Simulation summary

hexagonal CdIn₂GeO₆ [P6̄m2, No. 187] by PBEsol -> density of states within about 0.2 eV of the Fermi energy 0.084 states/eV per atom
delta-HAlO₂ [Pmn2₁, No. 31] by PBE+D3(BJ) -> εs 10
rhombohedral In₃AlP₂As₂ [R3m, No. 160], -0.75% uniaxial strain along [1-100] by PBE -> mean transverse normal strain 0.195 %
Li4GeCO6 [C2], at 8 GPa by r²SCAN -> volume 9 Å^3/atom
W₂MoS₆, ultrathin sheet, +0.8% uniaxial strain in its plane, at right angles to a shortest lattice vector by PBEsol -> cell length a 3.138 Å, b 16.46 Å, average nearest-neighbour interatomic distance 2.396 Å, thickness excluding van der Waals radii 3.128 Å, shortest bond length from S to its first coordination sphere 2.393 Å, longest center-to-vertex distance in the S coordination polyhedron 2.407 Å
rhombohedral lanthanum aluminate [R3̄c, No. 167] by LDA -> calculated bandgap energy 4.0 eV; vs expt.: band gap = 5.6 eV (perovskite)
InGaAlP3 [Cm], -4.5% uniaxial strain along [010] by GFN1-xTB (tight binding) -> energy difference ΔE with respect to the unstrained lattice 14.69 meV/atom, uniaxial stress (tension positive) -4.644 GPa
trigonal ordered Si₀.₅Ge₀.₂₅Sn₀.₂₅ [P3m1, No. 156], +1% biaxial strain in the (0001) plane by GFN1-xTB (tight binding) -> volume 25 Å^3/atom
V6SiAs [Pm-3], -0.5% uniaxial strain along [001] by r²SCAN -> density of states within about 0.2 eV of the Fermi energy 0.960 states/eV per atom, energy difference ΔE with respect to the unstrained lattice 0.238 meV/atom, uniaxial stress (tension positive) -1.332 GPa
rhombohedral ordered Mg₀.₅Cd₀.₅Se [R3m, No. 160] by PBE -> volume 28 Å^3/atom
cubic RuMo [Pm3̄m, No. 221] by r²SCAN (remark: doubtful: it includes the strain energy of another functional's geometry) -> heat of formation 0.3 eV/atom
orthorhombic ordered WS₁.₅Se₀.₅ [Pmm2, No. 25] by GFN1-xTB (tight binding) -> calculated bandgap energy 1.6 eV